Simulation summary

According to r²SCAN, SrZn₁₁ [I4₁/amd, No. 141] has a Zn–Zn nearest-neighbor distance of 2.57 Å and a closest Sr–Zn contact distance of 3.29 Å. At the r2SCAN shifted to the HSE06 gap level, NaPO₃-I shows a RI at 589 nm (along a) of 1.52, a refractive index for 589 nm light polarised parallel to the b-axis of 1.51 and an index of refraction along c at a wavelength of 589 nm of 1.52. As measured, NaPO3 (amorphous) has a refractive index of 1.4858 (at 546.06 nm, melt-quenched glass). As measured, NaPO3 (phase not stated) has a refractive index of 1.51 (at 589 nm, insoluble form, single index listed). At the r²SCAN level, the 99Ru Mössbauer spectrum of Co3Ru [P63/mmc] shows a Ru isomer shift relative to Ru metal of -0.12 mm/s, a quadrupolar coupling constant at the Ru nucleus of -0.07 mm/s, a V_zz(Ru) of -0.87 ×10²¹ V/m² and a ruthenium electric field gradient (EFG) asymmetry parameter of 0.00. At the HSE06 level, K₃SrPu₂O₉ [Cm, No. 8] shows a computed minimum vertical gap between the valence and conduction bands of 2.59 eV. At the r²SCAN level, Pb2MgTeO6 [R-3] shows an electron effective mass in the ab plane of 0.69 mₑ and an electron mass parallel to the c-axis of 0.55 mₑ. At the r2SCAN+rVV10 level, Bi₆CdS₈I₄ [P1̄, No. 2] shows an enthalpy of formation of -0.51 eV per atom. According to r²SCAN, Hf₅AlSn₂ [I4/mcm, No. 140] (remark: metallic, and in good metals electrons carry most of the heat) has a B/G ratio of 2.13, a P-wave velocity V_P of 4.18 km s⁻¹, a shear wave velocity of 2.25 km s⁻¹, an average sound speed v_avg of 2.51 km s⁻¹, a Debye temperature T_D of 271 K and a minimum lattice thermal conductivity of 0.63 W m-1 K-1. According to r²SCAN, Na₃AgO₂ [Ibam, No. 72] has a 44 component of the elastic stiffness tensor in Voigt notation of 26.6 GPa, a 55 component of the elastic stiffness tensor in Voigt notation of 25.6 GPa and a 66 component of the elastic stiffness tensor in Voigt notation of 35.0 GPa. According to r²SCAN, PdPtAu [P3m1, No. 156] has a V_zz(Pd) of -1.50 ×10²¹ V/m², a palladium electric field gradient (EFG) asymmetry parameter of 0.00, a Pd quadrupolar coupling constant C_Q (absolute value) of 23.9 MHz and a frequency of the uppermost Pd NQR line of 7.18 MHz. At the r2SCAN+rVV10 level, C₁₁H₁₁BrN₂O₂ [P2₁, No. 4] shows a closest H–N contact distance of 1.02 Å, a closest C–H contact distance of 1.08 Å, a closest C–O contact distance of 1.22 Å, a closest C–N contact distance of 1.33 Å, a C–C nearest-neighbor distance of 1.39 Å and a closest C–Br contact distance of 1.91 Å. According to r²SCAN, YZr₂As₃ [Immm, No. 71] has an Y 4d electron count per atom (filled states) of 2.2, a Zr 4d electron count per atom (filled states) of 3.0, a normalized first moment of the occupied Zr 4d projected density of states about E_F of -3.23 eV, an As 4s electron count per atom (filled states) of 1.5, a normalized first moment of the occupied As 4s projected density of states about E_F of -11.68 eV and an As 4p electron count per atom (filled states) of 3.9. According to r²SCAN, Sr₂Au₃Al₆ [P6̄2m, No. 189] has a hyperbolic bandwidth of 0.00 eV and a ⟨ε_2^inter⟩ (800–2500 nm) of 51. At the r²SCAN level, La8Ge5As [I-4] shows a mean atoms-in-molecules (AIM) basin volume for La of 24.9 Å^3, a mean atoms-in-molecules (AIM) basin volume for Ge of 35.4 Å^3 and a mean atoms-in-molecules (AIM) basin volume for As of 34.7 Å^3. At the r²SCAN level, TiIr5Ga4 [P4/mmm] shows a closest Ir–Ga contact distance of 2.62 Å and a closest Ti–Ir contact distance of 2.64 Å. According to r²SCAN, Y8ZnIn3 [P63mc] has a mean atoms-in-molecules (AIM) basin volume for Y of 20.7 Å^3, a mean atoms-in-molecules (AIM) basin volume for Zn of 37.1 Å^3 and a mean atoms-in-molecules (AIM) basin volume for In of 44.2 Å^3. At the r2SCAN+rVV10 level, Rb₂LiPS₄ [P1̄, No. 2] shows an average volume per atom of 25.6 Å³/atom. According to r²SCAN, GdPtP [P6̄m2, No. 187] has a V_zz(Gd) of -1.04 ×10²¹ V/m², a gadolinium electric field gradient (EFG) asymmetry parameter of 0.00, a Gd quadrupolar coupling constant C_Q (absolute value) of 31.9 MHz, a frequency of the uppermost Gd NQR line of 15.9 MHz, a V_zz(P) of -4.53 ×10²¹ V/m² and a phosphorus electric field gradient (EFG) asymmetry parameter of 0.00. At the r²SCAN level, V₃Fe₂ [P4/mmm, No. 123] shows an average volume per atom of 12.7 Å³/atom. At the r²SCAN level, TiTa₃Se₆ [P6₃22, No. 182] shows an average volume per atom of 20.5 Å³/atom. According to r2SCAN+rVV10, Na₄Y₃UTe₈ [R3̄m, No. 166] has a ΔE to next VB (same spin) of 0.00 eV. According to r²SCAN, MnNi5 [Cmmm] has a mean Bader charge on manganese atoms of 0.69 e and a mean Bader charge on nickel atoms of -0.14 e. At the HSE06 level, AgHgNpCl6 [P312] shows a computed minimum vertical gap between the valence and conduction bands of 1.63 eV. According to r2SCAN+rVV10, YBiSe₃ [P2₁/m, No. 11] has an electron effective mass at 3° from [101] of 0.43 mₑ, an electron effective mass along the b axis of 0.68 mₑ and an electron effective mass at 18° from [101̄] of 5.8 mₑ. According to r²SCAN, BaCa₂Bi₂O₇ [I4/mmm, No. 139] (remark: metallic, and in good metals electrons carry most of the heat) has a B/G ratio of 2.55, a P-wave velocity V_P of 5.10 km s⁻¹, a shear wave velocity of 2.59 km s⁻¹, an average sound speed v_avg of 2.90 km s⁻¹, a Debye temperature T_D of 343 K and a minimum lattice thermal conductivity of 0.90 W m-1 K-1. At the r²SCAN level, Rh₅Zn₄Ga [P4/mmm, No. 123] shows a reflectivity (450 nm) of 50 %, a reflectivity (550 nm) of 49 %, a reflectivity (633 nm) of 47 % and a reflectivity (650 nm) of 47 %. At the r2SCAN+rVV10 level, CsCeZnS₃ [Cmcm, No. 63] shows a Zn quadrupolar coupling constant C_Q (absolute value) of 15.5 MHz and a frequency of the uppermost Zn NQR line of 4.66 MHz. According to r2SCAN+rVV10, C₇H₁₁NO₃S [Cc, No. 9] has an energy above the ground-state hull of 265 meV/atom, a cohesive energy of 4.44 eV per atom and a crystal density of 1.67 g/cm3. According to r2SCAN+rVV10, Sr6As2NS [P21/c] has an intraband plasma frequency of 0.81 eV, an rms electron group velocity at E_F of 1.66 ×10⁵ m/s, a ρ_0λ product of 148 ×10⁻¹⁶ Ω m², a minimum plasma energy ħω_p of 0.74 eV, a maximum plasma energy ħω_p of 0.85 eV and a ρλ product along the best axis of 116 ×10⁻¹⁶ Ω m². At the r²SCAN level, YAu₄Sn₂ [R3̄m, No. 166] shows a DOS at E_F with SOC of 0.42 per eV per atom. At the r²SCAN level, NdPtAl [Pnma, No. 62] (remark: metallic, and in good metals electrons carry most of the heat) shows an electronic thermal conductivity from the Wiedemann–Franz law at room temperature of 12 W m-1 K-1, a B/G ratio of 3.55, a P-wave velocity V_P of 3.94 km s⁻¹, a shear wave velocity of 1.78 km s⁻¹, an average sound speed v_avg of 2.01 km s⁻¹, a Debye temperature T_D of 217 K and a minimum lattice thermal conductivity of 0.55 W m-1 K-1. According to r²SCAN, TiTaMo [Cm, No. 8] has an intraband plasma frequency of 4.05 eV, an rms electron group velocity at E_F of 3.02 ×10⁵ m/s, a ρ_0λ product of 10.0 ×10⁻¹⁶ Ω m², a minimum plasma energy ħω_p of 3.79 eV, a maximum plasma energy ħω_p of 4.42 eV and a ρλ product along the best axis of 8.93 ×10⁻¹⁶ Ω m². According to r2SCAN+rVV10, IrS4 [P21/c] has a modulus of rigidity (G) of 23.7 GPa, a Young's modulus of 61.3 GPa, a Poisson ratio of 0.29, a crystal density of 5.72 g/cm3, an inverse volume compressibility of 37.5 GPa and a universal anisotropy index A^U of 7.5.